| Compound | System | Method | Remark | Effective U for charge state 0 [eV] | Effective U for charge state -1 [eV] |
|---|---|---|---|---|---|
| C-on-Si substitution near the interface of a nitrided SiO2 layer on 4H-SiC(11-20) | in 4H-SiC, 3.7 Å from interface 1, site coordinated by 4 C | hybrid DFT (HSE06) | one site in one model; this method missed its lab check | 3.07 | 0.22 |